Relaxed structures from a DFT study of these cases:
- Fe on Ga's site with added H near the interface of Al2O3 on GaN(0001)
- Fe on Ga's site near the interface of Al2O3 on GaN(0001)

They can include metastable forms and reference structures, such as a clean host or a free molecule. Learned potentials proposed many of the starting structures, and made any amorphous part.

A periodic cell (Al52FeGa74H5N75O79, charge +2, net moment 4 μB), relaxed in r2SCAN:
286
Lattice="11.4785 0 0 -0.4415 11.47 0 -0.3313 -0.3754 23.6772" pbc="T T T"
N 7.861 5.505 0.041
N 8.735 2.47 0.095
N 2.528 4.016 0.066
N 10.953 4.798 0.113
N 6.961 8.555 0.147
N 0.796 10.096 0.052
N 6.533 0.176 0.216
N 0.336 1.691 0.205
N 4.75 6.269 0.168
N 1.69 7.063 0.242
N 3.91 9.366 0.181
N 10.046 7.834 0.285
N 9.157 10.895 0.301
Ga 5.162 1.494 0.655
Ga 2.172 2.208 0.665
Ga 10.465 3.029 0.736
Ga 7.351 3.748 0.66
Ga 4.314 4.474 0.738
Ga 2.561 10.635 0.714
Ga 8.285 0.75 0.815
Ga 1.226 5.246 0.785
Ga 9.575 6.009 0.792
Ga 6.554 6.752 0.763
Ga 3.485 7.576 0.806
Ga 0.344 8.347 0.803
Ga 5.672 9.832 0.811
Ga 10.967 11.341 0.797
Ga 8.68 9.072 0.86
N 2.133 2.222 2.646
N 8.265 0.717 2.749
N 5.185 1.453 2.657
N 10.489 3.002 2.695
N 7.398 3.74 2.672
N 4.312 4.498 2.71
N 1.23 5.268 2.74
N 6.532 6.79 2.731
N 0.358 8.316 2.75
N 2.567 10.633 2.691
N 9.615 6.028 2.755
N 3.439 7.567 2.754
N 8.719 9.072 2.79
N 5.659 9.862 2.757
N 10.95 11.386 2.802
Ga 3.439 0.952 3.32
Ga 0.372 1.782 3.264
Ga 5.645 3.225 3.321
Ga 2.561 3.994 3.349
Ga 4.768 6.276 3.348
Ga 0.848 10.073 3.309
Ga 9.097 10.872 3.297
Ga 6.495 0.196 3.353
Ga 8.723 2.501 3.354
Ga 10.943 4.769 3.378
Ga 7.843 5.506 3.353
Ga 1.683 7.04 3.385
Ga 10.065 7.806 3.381
Ga 6.951 8.562 3.395
Ga 3.887 9.355 3.353
Ga 11.358 -0.061 5.34
N 6.519 0.187 5.312
N 3.421 0.946 5.294
N 0.358 1.747 5.263
N 8.749 2.474 5.319
N 5.65 3.228 5.292
N 2.544 3.991 5.317
N 10.949 4.756 5.342
N 7.861 5.524 5.314
N 4.766 6.293 5.308
N 6.975 8.59 5.346
N 3.87 9.358 5.316
N 0.801 10.104 5.304
N 9.133 10.873 5.288
N 1.666 7.056 5.351
N 10.084 7.823 5.354
Ga 5.191 1.455 5.937
Ga 7.412 3.745 5.947
Ga 4.324 4.503 5.92
Ga 6.537 6.795 5.947
Ga 3.445 7.563 5.946
Ga 5.642 9.873 5.946
Ga 2.564 10.64 5.928
Ga 8.279 0.701 5.954
Ga 2.115 2.215 5.967
Ga 10.502 2.98 5.981
Ga 1.23 5.265 5.987
Ga 9.619 6.03 5.967
Ga 0.361 8.335 5.985
Ga 8.747 9.085 5.971
H -0.131 11.326 7.269
N 8.315 0.665 7.908
N 5.168 1.435 7.889
N 2.095 2.203 7.933
N 10.53 2.955 7.945
N 7.428 3.736 7.9
N 4.325 4.508 7.866
N 9.63 6.041 7.921
N 6.559 6.815 7.893
N 3.441 7.561 7.898
N 8.789 9.102 7.923
N 5.634 9.881 7.897
N 2.494 10.598 7.895
N 1.224 5.259 7.963
N 0.407 8.352 7.995
N 0.011 -0.094 8.241
Ga 5.643 3.231 8.504
Ga 4.792 6.29 8.493
Ga 6.986 8.611 8.52
Ga 3.886 9.332 8.537
Ga 6.518 0.199 8.554
Ga 3.417 0.947 8.59
Ga 8.746 2.453 8.555
Ga 2.591 3.985 8.551
Ga 10.911 4.759 8.597
Ga 7.855 5.528 8.565
Ga 1.72 7.022 8.608
Ga 10.065 7.797 8.624
Ga 9.171 10.87 8.618
Ga 0.375 1.761 8.721
Fe 0.905 10.019 8.748
N 5.635 3.245 10.424
N 4.789 6.315 10.412
N 6.995 8.666 10.446
N 6.49 0.243 10.491
N 3.392 0.91 10.534
N 8.746 2.445 10.487
N 2.61 3.963 10.508
N 7.818 5.529 10.522
N 3.853 9.366 10.469
N 9.21 10.885 10.547
N 10.879 4.742 10.565
N 1.705 7.012 10.577
N 10.066 7.746 10.558
N 0.77 9.959 10.601
N 0.351 1.649 10.68
Ga 1.232 5.194 11.029
Ga 7.393 3.714 11.056
Ga 4.389 4.551 11.079
Ga 6.517 6.865 11.084
Ga 3.501 7.575 11.102
Ga 8.768 9.106 11.125
Ga 5.641 9.921 11.071
Ga 8.267 0.674 11.201
Ga 5.158 1.514 11.165
Ga 2.142 2.212 11.247
Ga 10.465 2.939 11.188
Ga 2.58 10.605 11.231
Ga -0.1 -0.179 11.338
Ga 9.529 6.006 11.302
Ga 0.325 8.166 11.316
H 8.288 0.593 12.73
O 6.591 7.403 12.836
O 4.802 1.913 12.932
O 7.317 3.36 12.87
O 4.783 4.772 12.915
O 1.105 5.02 12.851
O 3.891 7.514 12.892
O 9.086 8.957 12.938
O 5.318 10.016 12.872
O 1.843 2.45 13.066
O 10.39 3.006 13.103
O 9.038 6.128 13.145
O -0.235 10.699 13.09
O 2.547 10.823 13.082
O 0.231 7.83 13.188
Al 5.605 3.292 13.75
Al 8.143 7.671 13.689
Al 0.506 3.59 13.822
Al 5.299 8.405 13.821
Al 8.712 2.908 13.912
Al 4.051 6.07 13.919
Al 0.856 6.362 13.973
Al 4.159 10.93 13.955
Al 10.568 9.188 14.113
Al 1.136 11.132 14.33
Al 2.841 2.392 14.553
O 8.662 1.327 14.752
O -0.277 5.215 14.841
O 2.455 6.183 14.761
Al 9.351 5.737 14.933
O 6.968 8.638 14.858
O 5.551 0.486 15.021
O 4.132 3.578 14.991
O 4.253 9.444 14.974
O 5.093 6.873 15.063
O 9.655 7.63 15.107
O 3.067 0.712 15.192
O 0.424 0.777 15.193
O 6.673 2.981 15.218
O 8.98 4.025 15.199
O 0.705 9.607 15.23
O 9.444 10.253 15.226
Al 10.148 0.51 15.391
O 1.369 3.136 15.375
Al 7.04 1.18 15.606
O 7.538 5.958 15.649
Al 7.959 9.655 15.956
Al 6.507 7.331 16.137
Al 7.461 4.234 16.292
Al 4.521 0.846 16.513
Al 2.446 6.508 16.505
O 7.264 11.111 16.577
Al 0.624 1.992 16.658
Al 4.34 3.964 16.723
Al -0.14 5.096 16.652
Al 4.083 9.177 16.666
O 10.326 1.477 16.847
O 0.751 6.561 16.843
O 2.61 8.227 16.843
Al 0.976 9.062 16.89
O 9.741 5.836 16.965
Al 9.616 7.619 17.037
O 7.968 8.28 17.087
O 6.156 1.461 17.217
O 3.805 2.365 17.268
O 5.917 4.535 17.354
O 3.217 5.21 17.412
O 5.334 8.069 17.355
O 10.76 8.914 17.436
O 0.026 3.587 17.521
O 3.989 10.766 17.471
O 8.499 3.836 17.78
Al 9.54 2.469 18.044
Al 7.143 0.383 18.097
O 1.52 1.406 18.129
O 1.552 9.85 18.468
Al 9.056 5.372 18.705
O 8.49 1.199 18.78
Al 3.282 2.32 18.958
O 9.692 7.228 19.007
Al 5.072 7.688 19.068
Al 10.274 9.326 19.114
Al 1.536 -0.022 19.203
Al 5.885 4.646 19.184
O 5.908 10.806 19.266
O -0.627 11.038 19.305
Al 0.309 3.482 19.393
O 2.135 3.684 19.369
Al 2.925 5.33 19.373
O 4.645 6.02 19.415
O 1.662 6.651 19.442
O 3.746 8.82 19.44
O 8.686 10.135 19.37
Al 4.097 10.66 19.37
O 10.561 2.212 19.505
O 10.699 4.969 19.467
O 3.394 0.607 19.607
Al 9.867 0.513 19.689
O 4.802 3.279 19.656
O 7.523 5.22 19.703
Al 1.94 8.453 19.652
Al -0.201 6.68 19.824
O 6.499 8.106 19.943
Al 7.116 9.698 19.875
O 0.107 8.517 20.085
O 1.579 -0.278 21.141
O 6.724 2.084 21.337
O 0.53 3.626 21.316
O 3.037 5.156 21.301
O 3.982 10.628 21.331
O 9.331 0.639 21.425
Al 5.234 2.945 21.532
O 5.8 4.772 21.535
O 2.033 8.65 21.478
O 3.408 2.295 21.552
O 8.955 3.867 21.575
Al 7.595 5.138 21.636
O 10.79 6.332 21.564
O 7.246 9.763 21.648
Al 3.168 0.466 21.659
O 8.02 6.924 21.727
O 4.831 7.644 21.745
Al 2.235 3.653 21.844
O 10.031 9.274 21.759
Al 0.472 9.598 21.76
Al 8.341 2.142 21.879
Al 10.603 4.531 21.898
Al 6.63 8.072 21.879
Al 4.476 5.9 21.978
Al 3.665 9.004 21.996
Al 9.627 7.533 22.132
Al 8.768 10.486 22.147
H 6.225 -0.232 22.871
H -0.024 1.276 22.86
H 1.363 6.709 22.898
N 3.097 0.519 23.641
N 5.261 2.872 23.65

A periodic cell (Al52FeGa74H5N75O79, charge +2, net moment 2 μB), relaxed in r2SCAN:
286
Lattice="11.4785 0 0 -0.4415 11.47 0 -0.3313 -0.3754 23.6772" pbc="T T T"
N 7.866 5.504 0.042
N 0.801 10.094 0.044
N 8.746 2.465 0.115
N 2.529 4.015 0.069
N 10.956 4.792 0.132
N 6.55 0.18 0.224
N 0.339 1.694 0.193
N 4.754 6.269 0.169
N 6.972 8.558 0.152
N 3.911 9.369 0.184
N 1.686 7.068 0.253
N 10.05 7.838 0.301
N 9.162 10.896 0.29
Ga 5.17 1.493 0.651
Ga 2.163 2.206 0.682
Ga 7.359 3.745 0.665
Ga 4.316 4.472 0.738
Ga 2.555 10.635 0.729
Ga 8.307 0.74 0.846
Ga 10.479 3.015 0.766
Ga 1.23 5.248 0.793
Ga 9.578 6.009 0.801
Ga 6.561 6.755 0.764
Ga 3.486 7.577 0.803
Ga 0.347 8.363 0.828
Ga 5.679 9.836 0.806
Ga 10.973 11.344 0.791
Ga 8.69 9.091 0.882
N 5.204 1.455 2.649
N 2.114 2.217 2.665
N 10.511 2.98 2.729
N 7.408 3.739 2.675
N 4.312 4.497 2.71
N 1.233 5.275 2.747
N 6.537 6.794 2.731
N 3.442 7.566 2.749
N 5.667 9.865 2.748
N 2.557 10.635 2.706
N 10.963 11.383 2.748
N 8.301 0.7 2.783
N 9.621 6.025 2.763
N 0.363 8.341 2.778
N 8.735 9.099 2.818
Ga 6.516 0.194 3.349
Ga 3.45 0.963 3.301
Ga 0.363 1.708 3.344
Ga 5.651 3.228 3.314
Ga 2.556 3.988 3.347
Ga 4.77 6.278 3.342
Ga 3.892 9.358 3.332
Ga 8.733 2.495 3.362
Ga 10.949 4.756 3.381
Ga 7.845 5.507 3.352
Ga 1.683 7.051 3.377
Ga 10.066 7.81 3.381
Ga 6.963 8.573 3.39
Ga 0.815 10.124 3.371
Ga 9.187 10.892 3.388
N 6.53 0.19 5.309
N 3.447 0.977 5.263
N 0.356 1.69 5.333
N 8.749 2.476 5.331
N 5.656 3.244 5.284
N 2.539 3.998 5.32
N 10.948 4.75 5.349
N 7.857 5.527 5.314
N 4.762 6.297 5.306
N 6.978 8.588 5.341
N 3.9 9.351 5.286
N 1.667 7.057 5.355
N 10.08 7.818 5.364
N 0.822 10.122 5.353
N 9.201 10.882 5.366
Ga -0.066 -0.089 5.938
Ga 8.293 0.692 5.948
Ga 5.208 1.472 5.922
Ga 7.414 3.748 5.943
Ga 4.321 4.508 5.911
Ga 6.532 6.798 5.939
Ga 3.447 7.577 5.93
Ga 0.362 8.345 5.926
Ga 5.655 9.876 5.937
Ga 2.618 10.661 5.863
Ga 2.118 2.214 5.953
Ga 10.511 2.965 5.974
Ga 1.225 5.269 5.98
Ga 9.614 6.021 5.957
Ga 8.74 9.09 5.97
N 2.771 10.723 7.797
N 8.286 0.679 7.912
N 5.205 1.489 7.874
N 2.089 2.207 7.928
N 10.525 2.929 7.948
N 7.422 3.744 7.901
N 4.304 4.518 7.863
N 9.597 6.003 7.918
N 6.528 6.809 7.893
N 3.415 7.59 7.89
N 8.734 9.077 7.93
N 5.657 9.889 7.892
N 1.2 5.292 7.964
N 0.309 8.364 7.994
N -0.523 11.309 8.002
H 1.835 10.454 8.097
Ga 5.642 3.257 8.501
Ga 2.568 3.997 8.537
Ga 4.76 6.298 8.486
Ga 6.948 8.603 8.522
Ga 3.917 9.352 8.524
Ga 6.496 0.215 8.55
Ga 3.473 1.006 8.565
Ga 8.731 2.456 8.552
Ga 10.898 4.741 8.592
Ga 7.82 5.521 8.566
Ga 1.713 7.052 8.609
Ga 9.957 7.741 8.627
Ga 9.079 10.861 8.615
Ga 0.368 1.692 8.658
Fe 0.164 9.898 8.853
N 5.605 3.254 10.428
N 4.751 6.326 10.408
N 6.449 0.257 10.497
N 3.373 0.929 10.508
N 8.719 2.448 10.485
N 2.581 3.977 10.493
N 7.782 5.53 10.526
N 6.95 8.668 10.453
N 3.822 9.375 10.452
N 0.727 9.991 10.524
N 0.319 1.623 10.629
N 10.854 4.74 10.561
N 1.671 7.036 10.57
N 10.014 7.73 10.566
N 9.158 10.884 10.552
Ga 1.204 5.201 11.02
Ga 7.364 3.715 11.056
Ga 4.36 4.561 11.076
Ga 6.479 6.868 11.09
Ga 3.476 7.596 11.102
Ga 8.717 9.101 11.137
Ga 5.603 9.934 11.079
Ga 8.22 0.686 11.206
Ga 5.119 1.529 11.177
Ga 2.109 2.215 11.196
Ga 10.444 2.934 11.166
Ga 2.547 10.624 11.168
Ga 9.49 5.988 11.314
Ga 0.266 8.139 11.32
Ga 11.302 -0.145 11.363
H 8.264 0.596 12.734
O 1.095 5.019 12.841
O 6.564 7.404 12.842
O 4.722 1.949 12.948
O 7.297 3.344 12.866
O 4.78 4.788 12.908
O 3.872 7.53 12.889
O 9.06 8.944 12.941
O 5.281 10.037 12.877
O 1.821 2.434 13.011
O 2.507 10.802 13.03
O 10.386 2.996 13.086
O -0.253 10.667 13.059
O 9.019 6.12 13.154
O 0.208 7.815 13.178
Al 8.115 7.658 13.697
Al 5.596 3.306 13.756
Al 0.515 3.573 13.806
Al 5.275 8.431 13.825
Al 8.706 2.909 13.906
Al 4.049 6.084 13.91
Al 0.851 6.353 13.974
Al 4.1 10.956 13.968
Al 10.54 9.163 14.126
Al 1.124 11.096 14.308
Al 2.888 2.359 14.457
O 8.666 1.328 14.746
O 2.454 6.177 14.748
O -0.27 5.206 14.848
Al 9.352 5.738 14.943
O 6.95 8.646 14.857
O 5.561 0.494 15.007
O 4.135 3.574 14.98
O 4.228 9.461 14.977
O 3.102 0.669 15.123
O 5.074 6.888 15.066
O 9.642 7.635 15.105
O 0.433 0.748 15.177
O 6.673 2.982 15.213
O 8.967 4.03 15.186
O 0.684 9.569 15.21
O 9.435 10.259 15.217
O 1.412 3.094 15.321
Al 10.155 0.515 15.389
Al 7.046 1.181 15.6
O 7.527 5.967 15.648
Al 7.952 9.657 15.949
Al 6.493 7.338 16.139
Al 7.45 4.238 16.286
Al 4.54 0.849 16.51
Al 2.463 6.52 16.487
Al 0.657 2.009 16.634
O 7.267 11.114 16.572
Al 4.324 3.959 16.713
Al -0.122 5.14 16.66
Al 4.084 9.191 16.672
O 10.346 1.527 16.813
O 0.747 6.643 16.786
O 2.629 8.229 16.836
Al 0.956 8.99 16.872
O 9.743 5.843 16.951
Al 9.593 7.624 17.054
O 7.951 8.286 17.084
O 6.168 1.465 17.213
O 3.808 2.356 17.259
O 5.905 4.532 17.347
O 3.196 5.207 17.397
O 5.332 8.078 17.357
O 10.734 8.923 17.431
O 0.108 3.626 17.494
O 3.997 10.778 17.474
O 8.502 3.841 17.766
Al 9.528 2.465 18.03
Al 7.145 0.378 18.094
O 1.53 1.397 18.106
O 1.537 9.827 18.448
Al 9.055 5.37 18.704
O 8.501 1.191 18.762
Al 3.292 2.314 18.956
O 9.678 7.218 18.998
Al 5.07 7.689 19.07
Al 10.282 9.345 19.112
Al 1.547 -0.032 19.18
Al 5.883 4.642 19.182
O 5.915 10.805 19.266
O -0.622 11.052 19.296
Al 0.32 3.494 19.375
O 2.149 3.677 19.372
O 10.709 4.977 19.433
Al 2.921 5.33 19.374
O 4.639 6.017 19.4
O 1.652 6.647 19.423
O 3.744 8.824 19.435
O 8.691 10.139 19.371
Al 4.104 10.661 19.379
O 10.567 2.227 19.474
O 3.393 0.601 19.6
Al 1.936 8.452 19.645
Al 9.876 0.526 19.69
O 4.811 3.268 19.653
O 7.524 5.212 19.7
Al -0.214 6.68 19.828
O 6.501 8.102 19.941
Al 7.122 9.693 19.873
O 0.1 8.511 20.079
O 1.584 -0.289 21.131
O 6.735 2.086 21.344
O 0.53 3.635 21.307
O 3.037 5.159 21.299
O 3.981 10.628 21.333
O 9.338 0.646 21.42
Al 5.24 2.942 21.538
O 5.8 4.774 21.529
O 2.034 8.64 21.471
O 3.41 2.292 21.552
O 8.962 3.865 21.58
Al 7.598 5.136 21.64
O 10.778 6.322 21.564
O 7.248 9.764 21.644
Al 3.163 0.463 21.668
O 8.023 6.923 21.728
O 4.833 7.645 21.744
Al 2.236 3.652 21.845
O 10.032 9.27 21.758
Al 0.476 9.593 21.766
Al 8.348 2.141 21.9
Al 10.606 4.523 21.923
Al 6.635 8.073 21.885
Al 4.478 5.901 21.982
Al 3.662 9.003 22
Al 9.627 7.533 22.148
Al 8.77 10.488 22.143
H -0.021 1.296 22.848
H 6.261 -0.223 22.879
H 1.349 6.72 22.91
N 3.096 0.52 23.65
N 5.267 2.874 23.647

A periodic cell (Al52FeGa74H5N75O79, charge +1, net moment 5 μB), relaxed in r2SCAN:
286
Lattice="11.4785 0 0 -0.4415 11.47 0 -0.3313 -0.3754 23.6772" pbc="T T T"
N 7.862 5.499 0.038
N 0.795 10.088 0.037
N 8.741 2.459 0.109
N 2.526 4.008 0.075
N 10.953 4.787 0.123
N 6.966 8.553 0.148
N 6.544 0.174 0.224
N 0.337 1.689 0.186
N 4.751 6.264 0.165
N 1.684 7.061 0.246
N 3.907 9.365 0.188
N 10.045 7.832 0.292
N 9.156 10.89 0.284
Ga 5.165 1.486 0.658
Ga 2.159 2.198 0.688
Ga 7.356 3.739 0.667
Ga 4.313 4.468 0.742
Ga 2.547 10.628 0.733
Ga 8.303 0.735 0.844
Ga 10.476 3.01 0.763
Ga 1.224 5.242 0.793
Ga 9.576 6.004 0.798
Ga 6.557 6.75 0.765
Ga 3.482 7.569 0.803
Ga 0.343 8.356 0.823
Ga 5.676 9.83 0.811
Ga 10.967 11.339 0.789
Ga 8.686 9.084 0.88
N 5.196 1.446 2.653
N 2.113 2.206 2.664
N 10.507 2.971 2.72
N 7.402 3.73 2.672
N 4.31 4.489 2.71
N 1.229 5.263 2.74
N 6.533 6.788 2.73
N 3.438 7.556 2.745
N 2.547 10.623 2.709
N 10.957 11.376 2.737
N 8.293 0.694 2.776
N 9.615 6.014 2.752
N 0.356 8.328 2.764
N 8.728 9.091 2.806
N 5.66 9.857 2.752
Ga 3.442 0.95 3.308
Ga 0.358 1.699 3.35
Ga 5.647 3.219 3.321
Ga 2.551 3.978 3.35
Ga 4.767 6.27 3.346
Ga 3.885 9.346 3.329
Ga 6.514 0.188 3.355
Ga 8.731 2.487 3.364
Ga 10.944 4.748 3.38
Ga 7.843 5.499 3.353
Ga 1.674 7.041 3.38
Ga 10.06 7.801 3.381
Ga 6.962 8.567 3.396
Ga 0.794 10.109 3.379
Ga 9.182 10.884 3.387
N 6.525 0.181 5.312
N 3.441 0.949 5.278
N 0.356 1.687 5.319
N 8.746 2.468 5.326
N 5.651 3.228 5.288
N 2.543 3.981 5.316
N 10.944 4.743 5.34
N 7.851 5.517 5.31
N 4.761 6.286 5.307
N 1.664 7.036 5.336
N 10.066 7.805 5.338
N 6.972 8.586 5.346
N 3.895 9.331 5.294
N 0.801 10.101 5.341
N 9.191 10.876 5.344
Ga 2.599 10.619 5.819
Ga 5.203 1.456 5.933
Ga 7.414 3.739 5.946
Ga 4.319 4.497 5.918
Ga 6.532 6.792 5.943
Ga 3.431 7.552 5.931
Ga 5.648 9.869 5.942
Ga 11.391 -0.09 5.973
Ga 8.296 0.681 5.954
Ga 2.111 2.203 5.962
Ga 10.513 2.958 5.977
Ga 1.223 5.253 5.98
Ga 9.612 6.018 5.96
Ga 0.346 8.312 5.971
Ga 8.749 9.086 5.968
H 1.611 11.198 7.641
N 8.299 0.663 7.911
N 5.206 1.473 7.886
N 2.105 2.19 7.936
N 10.524 2.94 7.943
N 7.423 3.742 7.898
N 4.309 4.516 7.867
N 9.597 6.006 7.914
N 6.531 6.818 7.891
N 3.399 7.582 7.889
N 0.321 8.263 7.934
N 8.753 9.089 7.924
N 5.589 9.895 7.897
N 2.51 10.732 7.852
N -0.048 -0.111 7.951
N 1.211 5.246 7.956
Ga 8.739 2.45 8.545
Ga 5.651 3.259 8.505
Ga 2.569 3.982 8.544
Ga 4.762 6.302 8.486
Ga 6.96 8.62 8.513
Ga 3.862 9.326 8.548
Ga 6.519 0.209 8.557
Ga 3.496 1.034 8.63
Ga 10.897 4.739 8.585
Ga 7.833 5.528 8.56
Ga 1.665 7.027 8.587
Ga 10.027 7.76 8.595
Ga 9.186 10.874 8.583
Ga 0.349 1.671 8.651
Fe 0.664 9.965 8.733
N 5.627 3.258 10.43
N 4.768 6.329 10.406
N 6.973 8.675 10.442
N 6.482 0.253 10.498
N 8.736 2.45 10.481
N 2.597 3.972 10.504
N 7.802 5.536 10.52
N 10.055 7.747 10.545
N 3.826 9.387 10.461
N 9.216 10.885 10.526
N 3.403 0.929 10.552
N 0.344 1.63 10.639
N 10.867 4.74 10.558
N 1.685 7.022 10.564
N 0.785 9.993 10.642
Ga 1.216 5.206 11.016
Ga 7.389 3.721 11.056
Ga 4.373 4.562 11.073
Ga 6.5 6.874 11.074
Ga 3.474 7.586 11.092
Ga 8.761 9.109 11.101
Ga 5.622 9.931 11.063
Ga 8.275 0.669 11.183
Ga 5.16 1.529 11.188
Ga 2.119 2.218 11.223
Ga 10.467 2.928 11.156
Ga 2.532 10.619 11.229
Ga 9.521 6.013 11.288
Ga 0.319 8.201 11.299
Ga -0.534 11.281 11.34
H 8.304 0.593 12.715
O 1.098 5.03 12.843
O 6.578 7.404 12.83
O 7.313 3.368 12.874
O 4.772 4.786 12.911
O 3.874 7.52 12.884
O 9.072 8.966 12.924
O 5.304 10.012 12.868
O 4.791 1.939 12.95
O 1.832 2.456 13.051
O 10.39 3.004 13.086
O 9.026 6.134 13.138
O -0.267 10.721 13.118
O 2.542 10.841 13.094
O 0.217 7.845 13.183
Al 8.134 7.679 13.672
Al 5.601 3.315 13.753
Al 0.502 3.595 13.806
Al 5.288 8.401 13.812
Al 8.719 2.908 13.897
Al 4.029 6.076 13.915
Al 0.839 6.373 13.959
Al 4.149 10.92 13.954
Al 10.557 9.202 14.098
Al 1.125 11.141 14.326
Al 2.84 2.403 14.536
O 8.653 1.332 14.749
O -0.291 5.226 14.834
O 2.434 6.197 14.761
Al 9.337 5.742 14.923
O 6.959 8.636 14.853
O 5.541 0.481 15.017
O 4.12 3.601 14.993
O 4.244 9.437 14.974
O 5.081 6.873 15.055
O 9.643 7.633 15.103
O 3.056 0.736 15.207
O 0.419 0.786 15.196
O 6.655 2.985 15.225
O 8.972 4.025 15.189
O 0.703 9.62 15.235
O 9.435 10.253 15.228
Al 10.142 0.51 15.381
O 1.361 3.146 15.363
Al 7.028 1.182 15.6
O 7.524 5.953 15.647
Al 7.95 9.652 15.952
Al 6.497 7.328 16.128
Al 7.455 4.232 16.292
Al 4.507 0.849 16.508
Al 2.426 6.505 16.508
Al 0.621 1.99 16.649
Al -0.157 5.085 16.642
O 7.252 11.108 16.57
Al 4.336 3.97 16.726
Al 4.07 9.172 16.666
O 10.317 1.467 16.844
O 2.593 8.226 16.846
O 0.74 6.536 16.868
Al 0.97 9.086 16.893
O 9.727 5.836 16.96
Al 9.611 7.62 17.031
O 7.96 8.278 17.084
O 6.147 1.457 17.214
O 3.805 2.373 17.274
O 5.324 8.063 17.35
O 5.914 4.535 17.364
O 3.218 5.219 17.413
O 10.757 8.913 17.438
O 0.008 3.576 17.513
O 3.978 10.765 17.466
O 8.497 3.833 17.775
Al 9.541 2.467 18.039
Al 7.138 0.38 18.091
O 1.509 1.403 18.126
O 1.55 9.857 18.473
Al 9.053 5.371 18.702
O 8.485 1.197 18.772
Al 3.287 2.323 18.965
O 9.689 7.229 19.005
Al 5.068 7.684 19.065
Al 10.266 9.317 19.12
Al 1.529 -0.019 19.207
Al 5.885 4.643 19.195
O 5.902 10.803 19.259
O -0.634 11.031 19.31
Al 0.306 3.479 19.389
O 2.132 3.684 19.358
Al 2.921 5.328 19.375
O 4.641 6.017 19.42
O 1.664 6.648 19.449
O 3.743 8.819 19.429
O 8.677 10.131 19.36
Al 4.089 10.659 19.366
O 10.558 2.209 19.503
O 10.7 4.969 19.452
O 3.39 0.608 19.604
Al 9.859 0.511 19.685
O 4.802 3.274 19.664
O 7.527 5.215 19.705
Al 1.939 8.451 19.651
Al -0.203 6.675 19.821
O 6.496 8.099 19.937
Al 7.108 9.693 19.868
O 0.108 8.511 20.082
O 1.577 -0.279 21.14
O 6.728 2.085 21.342
O 0.531 3.627 21.313
O 3.037 5.146 21.303
O 3.976 10.626 21.329
O 9.323 0.634 21.418
Al 5.236 2.941 21.544
O 5.801 4.772 21.53
O 2.036 8.649 21.473
O 3.403 2.29 21.554
O 8.957 3.86 21.579
Al 7.598 5.133 21.644
O 10.783 6.323 21.562
O 7.237 9.761 21.639
Al 3.162 0.462 21.672
O 8.019 6.921 21.726
O 4.829 7.644 21.745
O 10.023 9.265 21.744
Al 0.472 9.593 21.762
Al 8.344 2.135 21.895
Al 2.232 3.648 21.859
Al 10.603 4.522 21.915
Al 6.63 8.07 21.884
Al 4.476 5.898 21.978
Al 3.663 9.005 22.006
Al 9.625 7.528 22.142
Al 8.761 10.48 22.141
H -0.02 1.292 22.842
H 6.252 -0.229 22.88
H 1.347 6.711 22.903
N 5.262 2.867 23.647
N 3.094 0.513 23.651
